Computed values

Task: estimate the PET-OMAD-S (machine-learned potential) result for In$_2$PN (P$\bar{4}$m2).
Answer: Debye temperature from elastic constants 324.1 K

Q: What does SevenNet-0 (machine-learned potential) give for SnGeSi$_2$O$_8$ (P1)?
A: The incompressibility is 38 GPa.

Task: estimate the DFT-PBEsol result for Mg$_2$ZnO$_3$ (I4/mmm) (biaxially strained by +0.75% in the (001) plane).
Answer: lattice parameter a 3.019 angstrom and c 12.60 angstrom

Task: estimate the DFT (r2SCAN) result for Rb$_2$SiF$_6$ (Fm$\bar{3}$m).
Answer: ΔH$_f$ -3.42 eV/atom
Measurements on it find a formation enthalpy of -2838 kJ/mol (single crystal, 298 K).

Q: What does DFT (LDA) give for GeSiN2O (Cm) (remark: doubtful: it includes the strain energy of another functional's geometry)?
A: The ΔH$_f$ is -1.34 eV/atom.

Task: estimate the DFT (LDA) result for the (001) surface plane of MoSi (P2$_1$3) (4.8 Å thick) (remark: doubtful: it includes the strain energy of another functional's geometry).
Answer: E$_{surf}$ 2.49 J/m^2

Q: What does r2SCANh give for Mg$_2$Zn$_2$S$_3$Se (P3m1)?
A: The calculated E$_{gap}$ is 3.06 eV.

Task: estimate the DFT (r2SCAN) result for the $\mathrm{Al_{Si}}$ defect in Pd$_2$GeSi (Pmc2$_1$) (sublattice concentration 1/8).
Answer: electronic DOS in a window of about ±0.4 eV centered on the Fermi energy 0.262 states/eV per atom

Task: estimate the DFT-PBE result for the $\mathrm{Va_{S}}^{0}$ defect (site 1 of 5) in W$_4$S$_5$Se$_3$ (P3m1) (36-atom cell, μ$_i$ = μ$_i$(pure element)) (remark: doubtful: it includes the strain energy of another functional's geometry).
Answer: formation enthalpy 3.04 eV

Q: What does DFT (LDA) give for the (11$\bar{2}$0) surface plane of 2H-CuInO$_2$ (P6$_3$/mmc) (4.9 Å thick)?
A: The average distance from each atom to its closest neighbor is 1.861 angstrom, the slab thickness between the outermost nuclei is 3.203 angstrom and the shortest interatomic distance is 1.775 angstrom.

Task: estimate the DFT-PBE result for the $\mathrm{Va_{O}}^{0}$ defect in Li$_2$CuO$_2$ (Immm) (25-atom cell, μ$_i$ = μ$_i$(pure element)).
Answer: formation enthalpy 2.59 eV

Task: estimate the DFT-PBEsol result for TiNiCd (P$\bar{6}$2m).
Answer: ΔH$_f$ -0.11 eV/atom